Simulation summary

SrGa₂O₄ (P2₁/c), on the r2SCAN+rVV10 structure
functional: r²SCAN
optical permittivity ε_opt: 3.19

Zr₂SnC MAX phase
functional: optB86b-vdW
V/N: 17.9 Å3/atom